First-principles data

Within PBEsol, the band of the umbrella of CH3 bonded to N (mixed with the antisymmetric deformation of CH3 bonded to N; 6 modes per cell) at the reacting site after the step C-H* + Hf(NMe2)4 → C-Hf(NMe2)3* + HNMe2 on hydrogen-terminated diamond (111) surface with one H on each surface C (0.9 nm² per periodic cell) (remark: the product may have lower forms) is found to have a harmonic wavenumber (intensity-weighted mean) of 1371 cm-1.

The Mn interstitial in tetragonal Ti2CN (#141) (ordered alloy) was studied in optB86b-vdW on r2SCAN geometries (remark: not checked against measurements), where its solution energy (against bulk Mn) equals 6.24 eV.

Within binary-encounter-Bethe (BEB) theory on Hartree-Fock orbitals with an ωB97M-V threshold, gaseous Ti(CH2tBu)Cl3 (name: trichloro(neopentyl)titanium) (remark: not checked against measurements) is found to have an electron-impact ionization rate coefficient (Maxwellian electrons, kT = 2 eV) of 3e-16 m³/s, an electron-impact ionization rate coefficient (Maxwellian electrons, kT = 3 eV) of 3.2e-15 m³/s, an electron-impact ionization rate coefficient (Maxwellian electrons, kT = 5 eV) of 2.6e-14 m³/s and an electron-impact ionization rate coefficient (Maxwellian electrons, kT = 10 eV) of 1.5e-13 m³/s.

Within transition-state theory on r2SCAN+rVV10, the reaction Si-O + NH3 → Si-NH2 + H-O of one molecule with one Si-O bond in glassy Zn2SiO4 (one scissile bond (1.63 Å, chosen for a low TS), attacked Si center bound to 4 O, leaving-group O to 1 Si and 2 Zn at 112° and 141° to the scissile bond) (remark: not checked against measurements; a learned potential made the glass; other bonds change too; the search is unsure in glasses with a metal; includes the molecule's move from another atom, where it may react more easily; rough, as the saddle's unstable mode wasn't resolved; the attacked bond doesn't fully break; no tunnelling or back reaction) is found to have a log10 of the rate constant in s⁻¹ (once the molecule is beside the bond, 400 °C) of 2.7 and a log10 of the rate constant in s⁻¹ (once the molecule is beside the bond, 900 °C) of 7.2.

A pair made of a Mg dopant on a Si site and the F interstitial in 4H-silicon carbide (#186) (Si_k site, net magnetic moment 2 μB when the charge is +1 and 1 μB when it is 0) was studied in HISS (remark: the spin is unsure; the carrier moves to other atoms on the way, and a lower barrier may exist; such barriers missed their lab check, and real ones can be far lower), where its classical capture barrier from the configuration-coordinate curves (hole capture at charge 0) equals 0.10 eV and its Marcus capture barrier (hole capture at charge 0) equals 0.01 eV.

an unsupported 8-cation-layer (101) slab cleaved from ferroelectric o-Hf0.5Zr0.5O2 (Pca21) (c-axis polarization, plane-by-plane Hf/Zr alternation, 1 extra F⁻ on the + surface and as many F in place of O on the − surface per 37 Å² cell) was studied in r2SCAN on r2SCAN+rVV10 geometries (remark: not checked against measurements; the bare film is only metastable), where its energy change from the bare film (per pair of charges put on the faces, taking up HF and giving off H2O, negative if favorable) equals -4.182 eV.

Within DD-PBE0 on HSE06 geometries, Pd on Sn's site in rutile SnO2 (P42/mnm) (charge -1, spin 1/2, about C2h symmetry) is found to have a net spin on all the O atoms of 0.33 electrons, a net spin on all the Pd atoms of 0.65 electrons and a net spin on all the Sn atoms of 0.01 electrons.

a single Os adatom on the Ir(100) surface was studied in r2SCAN+rVV10, where its energy change on exchange with a surface atom equals -0.206 eV.

An O atom (neighbours Zn at 1.94 Å (which has 4 O), Zn at 2.03 Å (4 O), Zn at 2.03 Å (4 O), Zn at 2.06 Å (3 O); 2.98 Å from the defect) at interstitial H (charge -1; as H on metal; nearest metals Zn at 1.7 Å, Zn at 1.8 Å, Zn at 2.3 Å, Zn at 2.4 Å and Zn at 2.7 Å) in amorphous Ga-Zn mixed oxide with a molar Ga-to-Zn ratio of 1:1 was studied in HSE06 ΔSCF on r2SCAN geometries (remark: not checked against measurements; a learned potential made the glass; usually not the lowest form at this charge; includes a lasting rearrangement of the glass; without the cell's charged background, about 0.2 eV higher per unit of positive charge), where its core-level O 1s binding-energy shift (relative to its element's mean in the defect-free film) equals -0.54 eV.

An O atom (bonded to 2 In and 1 Zn; 2.91 Å from the defect) at an O vacancy with one H 2.6 Å away (charge -1; as H on metal; the missing O was bonded to 3 In; the metals nearest to the vacant site are In at 1.5 Å, In at 2.0 Å, In at 2.3 Å, Ga at 3.1 Å and Zn at 3.2 Å) in amorphous multicomponent oxide with In, Ga and Zn cations in a mole ratio of 2:3:1 was studied in HSE06 on r2SCAN geometries (remark: such values missed their lab check; a learned potential made the glass; metals trap two of the electrons, and in HSE06 such forms are almost never as stable as charge +1), where its quadrupole coupling C_Q of ¹⁷O equals 5.34 MHz.

Dissolved Pd in MoN (Pnma) (rich limits set by the pure elements or spontaneous vacancies, ignoring other compounds) was studied in PBEsol on r2SCAN geometries (remark: the same calculation in r2SCAN missed its lab check; the perfect host can distort, which makes this less sure; this route is in doubt), where its equilibrium activation energy of diffusion by Mo vacancies, from its most stable site (Mo-rich) equals 3.78 eV and its equilibrium activation energy of diffusion by Mo vacancies, from its most stable site (N-rich) equals 2.71 eV.

Within PBEsol ΔSCF on r2SCAN+rVV10 geometries, a surface Si atom (bonded to O and 2 C, and to C of the adsorbate; 1.3 Å below the adsorbate-free surface's top heavy atom) beside reacted C2H2 (turned into C3H5 (with CH3 from the slab, on Si)) on (101) surface of α-cristobalite SiO2 bearing 2.4 trimethylsiloxy and 2.4 OH groups per square nanometer (surface concentration Γ = 0.61 nm⁻²) (remark: its lab check passed, but had no case like this; one of several forms of this termination; other products may be lower) is found to have a core-level Si 2p3/2 binding energy (from the vacuum level of the adsorbate-free surface, calibrated to one measured line) of 105.53 eV and a core-level Si 2p3/2 binding-energy shift (relative to the substrate's own line) of -2.05 eV.

A Zn atom (bonded to 3 O at 2.00 to 2.07 Å and 1 S at 2.56 Å; bonded to the added S; 2.7 Å into the amorphous InGaZnO4 from the interface) at an O vacancy with added S (charge 0; 1.5 Å into the amorphous InGaZnO4 from the interface) in a stack of amorphous SiO2 on amorphous InGaZnO4 was studied in HSE06 (remark: one small model of the interface), where its intrinsic-atomic-orbital (IAO) charge of Zn (ground state) equals 1.48 e.

Au diffusion via vacancies in cubic ruthenium monosilicide (#221) (substitutional on the Ru site, paired with V_Ru) was studied in optB86b-vdW on r2SCAN geometries (remark: not checked against measurements; an upper bound; activation energies built on it missed their lab check), where its migration barrier (in all three dimensions) equals 3.70 eV and its top of the highest hop in which the guest moves (above the lowest guest-vacancy pair) equals 1.92 eV.

CH3OH adsorbed on Ru(0001) precovered with 2,3-dimethylbutadiene at 1.3 molecules per nm² (1.59 nm² cell, dmbd: 2,3-dimethylbutadiene) was studied in rev-vdW-DF2 (remark: this method missed its lab check on clean surfaces), where its adsorption energy (negative if bound) equals -0.63 eV.

Within ωB97M-V with measured sublimation enthalpies and rev-vdW-DF2's formation energy of the solid, the reaction Sc(Me-amd)Cp2(g) + 2 SiHCl3(g) → ScSi(s) + SiCl4(g) + 5/2 CpH(g) + 1/4 C2H2(g) + HCN(g) + 5/4 H2(g) + 1/2 N2(g) + 2 HCl(g) (Me-amd: N,N'-dimethylacetamidinate) (remark: this method missed its lab check) is found to have a reaction enthalpy at 298 K of 6.78 eV.

A pair made of a La dopant on a Hf site and a W dopant on a Hf site in monoclinic hafnia (charge 0, spin 1/2, about C1 symmetry, nucleus: Hf with 7 O at 2.04 to 2.22 Å, 3.38 Å from the atom with the most spin) was studied in PBEsol on HSE06 geometries (remark: hardly checked against measurements for such a metal; the isotropic part lacks core polarization), where its isotropic ¹⁷⁷Hf hyperfine coupling a equals 30.3 MHz and its axial ¹⁷⁷Hf hyperfine coupling b (A∥ = a + 2b) equals 0.95 MHz.

Within ωB97M-V/SMD//B3LYP-D4, OH⁻-induced splitting of Si(OH)2F-OSiH3 (SiO2 model cluster) at its Si–O bond under aqueous conditions (4 added explicit waters, c(etchant) = 1 mol/L, along the associative path) (remark: this method missed its lab check) is found to have an electronic energy of the reactant complex relative to the separated reactants of -102.9 kJ/mol, an electronic energy of the first transition state relative to the separated reactants (Si-O forms and 2 H transfers) of -48.4 kJ/mol, an electronic energy of the intermediate relative to the separated reactants (adduct) of -114.4 kJ/mol, an electronic energy of the second transition state relative to the separated reactants (Si-O breaks) of -70.1 kJ/mol and an electronic energy of the product complex relative to the separated reactants of -95.0 kJ/mol.

A Cr dopant on an Al site in cubic indium aluminum phosphide InAl3P4 (#215) (ordered alloy) was studied in DD-RSH-CAM (remark: this method missed its lab check on levels), where its emission width at 300 K (electron capture at charge 0) equals 0.29 eV.

Within r2SCAN-D4/SMD//B3LYP-D4 with no outer waters, the aqueous conversion of [Co(C3H3O4)(H2O)5]²⁺ (octahedral, singlet, ligand bound by 1 carboxyl O, protonated at carboxyl O) to [Co(C3H3O4)(H2O)4]²⁺ (octahedral, singlet, ligand bound by 2 carboxyl O, protonated at carboxyl O) (balanced by liquid water; ligand, in any protonation state: malonate) (remark: not checked against measurements) is found to have a standard Gibbs energy change at 25 °C of 2.6 kJ/mol.

A pair made of C at a substitutional site and the H interstitial in diamond-cubic germanium (#227) (at the measured lattice, charge 0, spin 1/2, about C3v symmetry, nucleus: Ge with 4 Ge at 2.41 to 2.45 Å, 2.41 Å from the atom with the most spin, mean of 3 alike) was studied in PBEsol on HSE06 geometries (remark: the isotropic part lacks core polarization), where its isotropic ⁷³Ge hyperfine coupling a equals 1.66 MHz and its axial ⁷³Ge hyperfine coupling b (A∥ = a + 2b) equals -0.87 MHz.

The reaction NH3 → NH2* + H* (dissociative adsorption) on MgO(100) surface without adsorbates (in-plane supercell area 1.41 nm²) was studied in rev-vdW-DF2//r2SCAN+rVV10 (remark: not checked against measurements), where its adsorption energy before reaction (negative if bound) equals -0.57 eV.

Within G0W0@ωB97X-D3(BJ)//ωB97X-D3(BJ), gaseous InCl3(NH3) (name: amminetrichloroindium) (remark: not checked against measurements) is found to have a binding energy of occupied level 8 (counted from the highest, with levels of like energy grouped) of 23.8 eV, a binding energy of occupied level 9 (counted from the highest, with levels of like energy grouped) of 24.4 eV, a binding energy of occupied level 10 (counted from the highest, with levels of like energy grouped) of 25.5 eV, a binding energy of occupied level 11 (counted from the highest, with levels of like energy grouped) of 25.7 eV, a binding energy of occupied level 12 (counted from the highest, with levels of like energy grouped) of 25.9 eV and a binding energy of occupied level 13 (counted from the highest, with levels of like energy grouped) of 30.4 eV.

Within DD-PBE0 on r2SCAN geometries, Mg interstitial in a-Ta3N5 (Fermi level at the middle of the band gap) (remark: not checked against measurements; a learned potential made the glass) is found to have a most stable charge state of 2 e.

Within rev-vdW-DF2, an ordered monolayer of the carboxylic acid C7HF5O2 (R-COOH → RCOO* + ½ H2, R = pentafluorophenyl) on (0001) face of bare cobalt (packing density 3.17 molecules/nm², 2 per supercell) (remark: this kind of calculation missed its lab check) is found to have a monolayer thickness (from the uncoated surface's top atom to the molecules', not counting H) of 8.2 Å.

Within r2SCAN+rVV10, antipolar orthorhombic (Pbca) Hf0.5Zr0.5O2 with Ba on 6.25% of the cation sites and Ta on 12.5% of the cation sites (stress-free, one quasi-random Hf13Zr13Ta4Ba2O64 cell) is found to have an effective coordination number of Ta of 6.4, a mean bond length of Ta of 2.038 Å, an effective coordination number of Hf of 6.7, a mean bond length of Hf of 2.137 Å, an effective coordination number of Zr of 6.7 and a mean bond length of Zr of 2.150 Å.

Within HSE06 on r2SCAN geometries, an O atom (bonded to 3 Ga; 2.62 Å from the defect) at interstitial H (charge -1; as a hydroxyl; nearest metals Zn at 2.4 Å, Ga at 2.4 Å, Ga at 2.4 Å, Ga at 2.5 Å and Ga at 2.7 Å) in amorphous In-Ga-Zn oxide (In:Ga:Zn = 1:4:1) (remark: such values missed their lab check; a learned potential made the glass; metals trap two of the electrons, and in HSE06 such forms are almost never as stable as charge +1; includes a lasting rearrangement of the glass) is found to have a quadrupole coupling C_Q of ¹⁷O of 6.42 MHz.

tetragonal copper dialuminide (#140) (C16-type, sheared along [11-1] on the (011) plane, remaining stresses relaxed to zero) was studied in r²SCAN, where its lowest phonon frequency (over a small supercell's wavevectors without the translations, negative if imaginary, at 21% shear strain) equals 1.22 THz.

Within rev-vdW-DF2, an ordered monolayer of the carboxylic acid C12H24O3 (R-COOH → RCOO* + H*, R = 11-hydroxyundecyl, H* on a surface anion) on bare AlN(10-10) (3.24 molecules per nm², 1 per cell) is found to have a number of gauche bonds in the tails of 0 per cell, a mean number of bonds to the surface of 2 per molecule and a mean bond length from the molecule's O to the surface's Al of 1.89 Å.

The F interstitial in trigonal divanadium nitride (#162) (F2 partial pressure of 1 bar, provided no compound precipitates) was studied in PBEsol on rescaled r2SCAN geometries (remark: not checked against measurements), where its log10 of the solubility in F atoms per host atom (100 °C) equals -4.4, its log10 of the solubility in F atoms per host atom (400 °C) equals -4.7 and its log10 of the solubility in F atoms per host atom (800 °C) equals -4.7.

Within r²SCAN, a Ga atom (bonded to 5 O; 3.61 Å from the defect) at interstitial H (charge -1; as a hydroxyl; nearest metals Ga at 2.5 Å, Zn at 2.5 Å, Ga at 2.6 Å, Ga at 2.7 Å and Ga at 2.9 Å) in amorphous Ga-Zn mixed oxide with a molar Ga-to-Zn ratio of 5:1 (remark: not checked against measurements; a learned potential made the glass; metals trap two of the electrons; without the cell's charged background, about 0.2 eV higher per unit of positive charge; with the core hole its sign may differ) is found to have an initial-state Ga 1s binding-energy shift (relative to its element's mean in the defect-free film) of 0.09 eV and an initial-state Ga 1s binding-energy shift (relative to the same atom without the defect) of -0.07 eV.

A Co dopant on a Ga site in zinc-blende gallium antimonide (#216) (minimum-energy configuration at every charge state) was studied in HSE06 (remark: not checked against measurements), where its change in formation energy at a hydrostatic volume change of -1.5% (charge -1, Fermi level at the valence band top) equals -21 meV, its change in formation energy at a hydrostatic volume change of +1.5% (charge -1, Fermi level at the valence band top) equals 18 meV, its change in formation energy at -2% biaxial strain in the (001) plane (charge -1, Fermi level at the valence band top) equals -123 meV, its change in formation energy at +2% biaxial strain in the (001) plane (charge -1, Fermi level at the valence band top) equals -120 meV, its change in formation energy at -1% strain under uniaxial stress along [110] (charge -1, Fermi level at the valence band top) equals -69 meV and its change in formation energy at +1% strain under uniaxial stress along [110] (charge -1, Fermi level at the valence band top) equals -28 meV.